According to DFT (r2SCAN), orthorhombic Pd₃S (space group Cmcm) ((010) plane strained biaxially by +1%) has a density of states N(E) averaged over approximately E_F ± 0.2 eV of 0.361 states/eV per atom, an elastic strain energy of 1.623 meV per atom and an average of the two in-plane principal stresses (tension taken as positive) of 1.560 GPa. At the LAK level, tetragonal AgHfGe₂ (space group P4/nmm) shows a density of states N(E) averaged over approximately E_F ± 0.2 eV of 0.389 states/eV per atom.